Computed values

| crystal | system | method | result |
|---|---|---|---|
| gas-phase reaction Te(OiPr)2 → TeH(OiPr) + Me2CO | - | PBE0-D3(BJ) | transition-state imaginary wavenumber (magnitude) 464 cm-1; TS C-H bond distance (cleaving bond) 1.307 Å; TS Te-O bond distance (cleaving bond) 2.179 Å; interatomic distance between tellurium and hydrogen in the transition state, for the bond that forms 1.877 Å |
| gas-phase reaction PbEt2 → PbHEt + C2H4 | - | PBE0-D3(BJ) | transition-state imaginary wavenumber (magnitude) 760 cm-1; TS C-H bond distance (cleaving bond) 1.771 Å; TS Pb-C bond distance (cleaving bond) 2.513 Å; interatomic distance between lead and hydrogen in the transition state, for the bond that forms 1.918 Å |
| gas-phase reaction B(OiPr)3 + NH3 → B(NH2)(OiPr)2 + iPrOH | - | PBE0-D3(BJ) | transition-state imaginary wavenumber (magnitude) 1290 cm-1; TS N-H bond distance (cleaving bond) 1.300 Å; TS B-O bond distance (cleaving bond) 1.678 Å; interatomic distance between oxygen and hydrogen in the transition state, for the bond that forms 1.197 Å; interatomic distance between boron and nitrogen in the transition state, for the bond that forms 1.585 Å |
| gas-phase reaction RhCp(CO)2 + NH3 → Rh(NH2)(CO)2 + CpH | - | PBE0-D3(BJ) | transition-state imaginary wavenumber (magnitude) 342 cm-1; TS N-H bond distance (cleaving bond) 1.635 Å; TS Rh-C bond distance (cleaving bond) 3.222 Å; interatomic distance between carbon and hydrogen in the transition state, for the bond that forms 1.188 Å; interatomic distance between rhodium and nitrogen in the transition state, for the bond that forms 2.052 Å |
| gas-phase reaction Se(vinyl)2 → SeH(vinyl) + C2H2 | - | ωB97M-V | transition-state imaginary wavenumber (magnitude) 981 cm-1; TS C-H bond distance (cleaving bond) 1.308 Å; TS Se-C bond distance (cleaving bond) 2.678 Å; interatomic distance between selenium and hydrogen in the transition state, for the bond that forms 1.808 Å |
| gas-phase reaction BH2OCH(CH2N(CH3)2)(CH3) → CH3N(CH3)CH2CHCH2 + BH2OH | - | PBE0-D3(BJ) | ν_imag of the transition state (magnitude) 1528 cm-1; stretched C-H bond length in the TS geometry (bond breaking) 1.60 Å; stretched C-O bond length in the TS geometry (bond breaking) 1.616 Å; O-H separation at the saddle point for the nascent bond 1.132 Å |
| gas-phase reaction Ir(acac)3 + H2 → IrH(acac)2 + Hacac | acac: acetylacetonato | PBE0-D3(BJ) | transition-state imaginary wavenumber (magnitude) 439 cm-1; breaking H-H bond length in the transition state 0.765 Å; TS Ir-O bond distance (cleaving bond) 2.742 Å; interatomic distance between oxygen and hydrogen in the transition state, for the bond that forms 1.840 Å; interatomic distance between iridium and hydrogen in the transition state, for the bond that forms 2.222 Å |
| gas-phase reaction B(NEt2)3 + HF → BF(NEt2)2 + HNEt2 | - | PBE0-D3(BJ) | transition-state imaginary wavenumber (magnitude) 374 cm-1; TS F-H bond distance (cleaving bond) 1.431 Å; TS B-N bond distance (cleaving bond) 1.581 Å; interatomic distance between nitrogen and hydrogen in the transition state, for the bond that forms 1.093 Å; interatomic distance between boron and fluorine in the transition state, for the bond that forms 2.117 Å |
| gas-phase reaction Ti(NMe2)3(NiPr2) → TiH(NMe2)3 + iPrN=CMe2 | - | PBE0-D3(BJ) | transition-state imaginary wavenumber (magnitude) 74 cm-1; TS C-H bond distance (cleaving bond) 2.106 Å; TS Ti-N bond distance (cleaving bond) 2.523 Å; interatomic distance between titanium and hydrogen in the transition state, for the bond that forms 1.758 Å |
| gas-phase reaction Co(iPr-amd)2 + HF → CoF(iPr-amd) + HiPr-amd | iPr-amd: N,N'-diisopropylacetamidinato | PBE0-D3(BJ) | transition-state imaginary wavenumber (magnitude) 77 cm-1; TS F-H bond distance (cleaving bond) 1.018 Å; TS Co-N bond distance (cleaving bond) 2.188 Å; interatomic distance between nitrogen and hydrogen in the transition state, for the bond that forms 1.462 Å; interatomic distance between cobalt and fluorine in the transition state, for the bond that forms 2.464 Å |
| gas-phase reaction SiI4 + H2S → SiI3(SH) + HI | - | PBE0-D3(BJ) | transition-state imaginary wavenumber (magnitude) 257 cm-1; TS S-H bond distance (cleaving bond) 1.448 Å; TS Si-I bond distance (cleaving bond) 3.028 Å; interatomic distance between iodine and hydrogen in the transition state, for the bond that forms 2.154 Å; interatomic distance between silicon and sulfur in the transition state, for the bond that forms 2.286 Å |
| gas-phase reaction Sb(SiMe3)3 + HF → Sb(SiMe3)2F + SiHMe3 | - | PBE0-D3(BJ) | transition-state imaginary wavenumber (magnitude) 869 cm-1; TS F-H bond distance (cleaving bond) 1.465 Å; TS Sb-Si bond distance (cleaving bond) 3.033 Å; interatomic distance between silicon and hydrogen in the transition state, for the bond that forms 1.660 Å; interatomic distance between antimony and fluorine in the transition state, for the bond that forms 2.462 Å |